Crystal; Symmetry; Method; Resistivity times mean free path, ρλ (mean over directions) [10⁻¹⁶ Ω m²]; Resistivity times mean free path, ρλ (in the basal plane) [10⁻¹⁶ Ω m²]; Resistivity times mean free path, ρλ (along c) [10⁻¹⁶ Ω m²]; Poisson's ratio (Hill average); Longitudinal speed of sound in a polycrystal [km/s]; Transverse speed of sound in a polycrystal [km/s]
Sr2PdAl; R3m; DFT (PBEsol); 17.33; 16.05; 20.64; 0.379; 2.919; 1.289